## intermetallic Zr2Cd3 in R-3m
PBEsol results
theoretical density: 8.28 g/cc
energy relative to the most stable decomposition products: 109 meV/atom
DOS(E_F): 0.56 per eV per atom

## CsLa3SnTe3 in R3m
r²SCAN results
theoretical density: 5.49 g/cc
energy relative to the most stable decomposition products: 45 meV/atom
energy of cohesion: 4.38 eV atom⁻¹

## intermetallic BaNi2Al9 in P6/mmm
r²SCAN results
theoretical density: 3.86 g/cc
energy relative to the most stable decomposition products: -10 meV/atom
energy of cohesion: 4.04 eV atom⁻¹
DOS(E_F): 0.32 per eV per atom
experimental value: density = 3.8 g/cm³ (single crystal, measured density)

## spinel manganous ferrite in Fd-3m
r2SCAN+U results
theoretical density: 4.93 g/cc
energy relative to the most stable decomposition products: -39 meV/atom
experimental value: density = 4.99 g/cm³ (jacobsite, spinel, 298 K, X-ray diffraction)

## iron titanium silicide (Fe2TiSi) in Fm-3m
r2SCAN+rVV10 results
theoretical density: 6.97 g/cc
energy relative to the most stable decomposition products: -50 meV/atom
energy of cohesion: 5.45 eV atom⁻¹

## gallium tin iodide (GaSnI3) in R-3
r2SCAN+rVV10 results
theoretical density: 4.72 g/cc
energy relative to the most stable decomposition products: 85 meV/atom
energy of cohesion: 2.56 eV atom⁻¹

## Si3SeS5 in C2/m
r2SCAN+rVV10 results
theoretical density: 2.40 g/cc
energy relative to the most stable decomposition products: 13 meV/atom
energy of cohesion: 4.30 eV atom⁻¹

## TiW2B4 in Pmma
r²SCAN results
theoretical density: 11.41 g/cc
energy relative to the most stable decomposition products: 5 meV/atom
energy of cohesion: 7.16 eV atom⁻¹
DOS(E_F): 0.28 per eV per atom

## titanium nitride (Ti9N10) in P-4
r²SCAN results
theoretical density: 5.03 g/cc
energy relative to the most stable decomposition products: 45 meV/atom
energy of cohesion: 6.58 eV atom⁻¹
DOS(E_F): 0.31 per eV per atom

## ordered GaSb0.5As0.5 in Pmc2_1
r²SCAN results
theoretical density: 5.43 g/cc
energy relative to the most stable decomposition products: 36 meV/atom
energy of cohesion: 3.07 eV atom⁻¹

## zinc beryllium oxide (ZnBeO2) in Pna2_1
r²SCAN results
theoretical density: 4.90 g/cc
energy relative to the most stable decomposition products: 27 meV/atom

## half-Heusler MnIrSb
r²SCAN results
theoretical density: 10.71 g/cc
energy relative to the most stable decomposition products: 32 meV/atom
energy of cohesion: 4.67 eV atom⁻¹
DOS(E_F): 0.52 per eV per atom